| formula | space group | case | functional | result |
|---|---|---|---|---|
| Tm2CrSbO7 | Imma | temperature: 300 | r²SCAN+U | share of the heat-carrying phonons' scattering that is by four-phonon collisions at 300 K by the Boltzmann equation in r2SCAN+U 17.9 %; free path beyond which half of the heat is carried at 300 K by the Boltzmann equation in r2SCAN+U 12.1 nm |
| Ni7 O10 | P2/m | temperature: 300 | r²SCAN+U | share of the heat-carrying phonons' scattering that is by four-phonon collisions at 300 K by the Boltzmann equation in r2SCAN+U 3.0 %; free path beyond which half of the heat is carried at 300 K by the Boltzmann equation in r2SCAN+U 41.4 nm |
| Cu6 O5 Rb4 | P-62c | temperature: 300 | r²SCAN+U | share of the heat-carrying phonons' scattering that is by four-phonon collisions at 300 K by the Boltzmann equation in r2SCAN+U 26.0 %; free path beyond which half of the heat is carried at 300 K by the Boltzmann equation in r2SCAN+U 2.1 nm |
| SrCu10O6 | C2 | - | r²SCAN+U | share of the heat-carrying phonons' scattering that is by four-phonon collisions at 300 K by the Boltzmann equation in r2SCAN+U 17.0 % |
| Mg1 Ni1 O2 | R-3m | temperature: 300 | r²SCAN+U | share of the heat-carrying phonons' scattering that is by four-phonon collisions at 300 K by the Boltzmann equation in r2SCAN+U 6.0 %; free path beyond which half of the heat is carried at 300 K by the Boltzmann equation in r2SCAN+U 48.0 nm |
| Cu1 O2 Pt1 | Pmna | temperature: 300 | r²SCAN+U | share of the heat-carrying phonons' scattering that is by four-phonon collisions at 300 K by the Boltzmann equation in r2SCAN+U 14.3 %; free path beyond which half of the heat is carried at 300 K by the Boltzmann equation in r2SCAN+U 191.9 nm; rise in the lattice thermal conductivity in r2SCAN+U at 300 K with one isotope of each element 2.4 % |
| Na2 Ni1 O4 Pb1 | P4122 | temperature: 300 | r²SCAN+U | share of the heat-carrying phonons' scattering that is by four-phonon collisions at 300 K by the Boltzmann equation in r2SCAN+U 3.9 %; free path beyond which half of the heat is carried at 300 K by the Boltzmann equation in r2SCAN+U 78.0 nm |
| O11 Ti4 V2 | P-1 | temperature: 300 | r²SCAN+U | share of the heat-carrying phonons' scattering that is by four-phonon collisions at 300 K by the Boltzmann equation in r2SCAN+U 7.8 %; free path beyond which half of the heat is carried at 300 K by the Boltzmann equation in r2SCAN+U 24.4 nm |
| MnGe2O6 | P42/mnm | temperature: 300 | r²SCAN+U | share of the heat-carrying phonons' scattering that is by four-phonon collisions at 300 K by the Boltzmann equation in r2SCAN+U 2.7 %; free path beyond which half of the heat is carried at 300 K by the Boltzmann equation in r2SCAN+U 91.1 nm; rise in the lattice thermal conductivity in r2SCAN+U at 300 K with one isotope of each element 4.4 % |
| O'3-NaNiO2 | - | temperature: 300 | r²SCAN+U | share of the heat-carrying phonons' scattering that is by four-phonon collisions at 300 K by the Boltzmann equation in r2SCAN+U 8.1 %; free path beyond which half of the heat is carried at 300 K by the Boltzmann equation in r2SCAN+U 18.6 nm |
| Fe1 K1 O6 Pt2 | P-31m | temperature: 300 | r²SCAN+U | share of the heat-carrying phonons' scattering that is by four-phonon collisions at 300 K by the Boltzmann equation in r2SCAN+U 18.5 %; free path beyond which half of the heat is carried at 300 K by the Boltzmann equation in r2SCAN+U 15.8 nm |
| As2 Ni1 O6 | P-31m | temperature: 300 | r²SCAN+U+rVV10 | share of the heat-carrying phonons' scattering that is by four-phonon collisions at 300 K by the Boltzmann equation in r2SCAN+U 3.4 %; free path beyond which half of the heat is carried at 300 K by the Boltzmann equation in r2SCAN+U 64.5 nm |
| Fe1 Ga1 O4 Zn1 | Imma | temperature: 300 | r²SCAN+U | share of the heat-carrying phonons' scattering that is by four-phonon collisions at 300 K by the Boltzmann equation in r2SCAN+U 4.4 %; free path beyond which half of the heat is carried at 300 K by the Boltzmann equation in r2SCAN+U 163.2 nm |
| Cu1 O1 | P42/m | temperature: 300, grain: 50 | r²SCAN+U | share of the heat-carrying phonons' scattering that is by four-phonon collisions at 300 K by the Boltzmann equation in r2SCAN+U 4.0 %; free path beyond which half of the heat is carried at 300 K by the Boltzmann equation in r2SCAN+U 106.3 nm; share of the lattice thermal conductivity in r2SCAN+U at 300 K that is left in grains of 50 nm 41 % |
| O6 Pt2 Ti1 | Pnnm | - | r²SCAN+U | share of the heat-carrying phonons' scattering that is by four-phonon collisions at 300 K by the Boltzmann equation in r2SCAN+U 5.4 % |
| CoMoTeO6 | P21212 | - | r²SCAN+U+rVV10 | share of the heat-carrying phonons' scattering that is by four-phonon collisions at 300 K by the Boltzmann equation in r2SCAN+U 10.0 %; free path beyond which half of the heat is carried at 300 K by the Boltzmann equation in r2SCAN+U 12.8 nm |
| PbNi2V2O8 | I41cd | temperature: 300 | r²SCAN+U | share of the heat-carrying phonons' scattering that is by four-phonon collisions at 300 K by the Boltzmann equation in r2SCAN+U 6.0 %; free path beyond which half of the heat is carried at 300 K by the Boltzmann equation in r2SCAN+U 49.1 nm |
| B1 Mo1 O3 | R-3c | temperature: 300 | r²SCAN+U | share of the heat-carrying phonons' scattering that is by four-phonon collisions at 300 K by the Boltzmann equation in r2SCAN+U 3.1 %; free path beyond which half of the heat is carried at 300 K by the Boltzmann equation in r2SCAN+U 94.6 nm |
| V2BrClF4 | P2/m | temperature: 300 | r²SCAN+U+rVV10 | share of the heat-carrying phonons' scattering that is by four-phonon collisions at 300 K by the Boltzmann equation in r2SCAN+U 11.5 %; free path beyond which half of the heat is carried at 300 K by the Boltzmann equation in r2SCAN+U 10.4 nm |
| Hg1 Ni1 O2 | R-3m | temperature: 300 | r²SCAN+U | share of the heat-carrying phonons' scattering that is by four-phonon collisions at 300 K by the Boltzmann equation in r2SCAN+U 9.2 %; free path beyond which half of the heat is carried at 300 K by the Boltzmann equation in r2SCAN+U 60.1 nm |
| Hf1 La2 Mn1 O6 | P21/c | temperature: 300 | r²SCAN+U | share of the heat-carrying phonons' scattering that is by four-phonon collisions at 300 K by the Boltzmann equation in r2SCAN+U 8.4 %; free path beyond which half of the heat is carried at 300 K by the Boltzmann equation in r2SCAN+U 35.9 nm |
| F8 Ge1 V1 | Pmna | temperature: 300 | r²SCAN+U+rVV10 | share of the heat-carrying phonons' scattering that is by four-phonon collisions at 300 K by the Boltzmann equation in r2SCAN+U 13.4 %; free path beyond which half of the heat is carried at 300 K by the Boltzmann equation in r2SCAN+U 14.2 nm |
| Ag2BiNi2(AsO4)3 | I41/acd | temperature: 300 | r²SCAN+U | share of the heat-carrying phonons' scattering that is by four-phonon collisions at 300 K by the Boltzmann equation in r2SCAN+U 10.6 %; free path beyond which half of the heat is carried at 300 K by the Boltzmann equation in r2SCAN+U 25.0 nm |
| As1 In1 Mn1 O6 | P312 | temperature: 300 | r²SCAN+U | share of the heat-carrying phonons' scattering that is by four-phonon collisions at 300 K by the Boltzmann equation in r2SCAN+U 3.5 %; free path beyond which half of the heat is carried at 300 K by the Boltzmann equation in r2SCAN+U 75.9 nm |